When gaseous AsHMe (name: hydrido(methyl)arsenic) is calculated with ωB97X-D3(BJ), the Hirshfeld charge on the As atom is 0.08 e, the Hirshfeld charge on the lone H on the central As is -0.03 e, the Hirshfeld charge on the methyl ligand is -0.05 e, the Hirshfeld spin population on the As atom is 0.90, the Hirshfeld spin population on the lone H on the central As is 0.03 and the Hirshfeld spin population on the methyl ligand is 0.08.
When gaseous As(tBu)Cl2⁻ (doublet, anion of: (tert-butyl)dichloroarsine) is calculated with ωB97X-D3(BJ), the Hirshfeld charge on the As atom is 0.11 e, the Hirshfeld charge on the tert-butyl ligand is -0.28 e, the Hirshfeld charge on each Cl atom is -0.41 e, the Hirshfeld spin population on the As atom is 0.74, the Hirshfeld spin population on the tert-butyl ligand is 0.08 and the Hirshfeld spin population on each Cl atom is 0.09.